compound	symmetry	case	functional	relative energy vs. the Pmm2 ordering with 46% heteroatomic pairs [meV/atom]
orthorhombic YScIn2N4	Pmmm	Pmm2-type order, 62% pairs of dissimilar atoms	PET-OMat-S (machine-learned potential)	21.46